Simulation summary

We ran r2SCAN with HSE06 band edges on the molybdenum/indium phosphide (110) metal-semiconductor junction (remark: this method failed a lab check: a barrier's change between two contacts on one III–V crystal; this method failed a lab check: a barrier's change between two nitrides or other such compounds on Si or Ge) and found that its n-type SBH is 0.37 eV and its p-type SBH is 0.97 eV.